- bare Cu2O(111), surface Cu atom (bonded to O, and to N of the adsorbate; 0.5 Å below the adsorbate-free surface's top heavy atom) beside intact adsorbed pyridine, coverage 0.81 per nm²: HSE06 ΔSCF on r2SCAN+rVV10 geometries (remark: its lab check passed, but had no case like this; another termination may be more stable; the surface is metastable, as it has a lower form; includes a rearrangement of the slab; less sure for a transition metal in a compound) core-level Cu 2p3/2 binding-energy shift (relative to the substrate's own line) 0.52 eV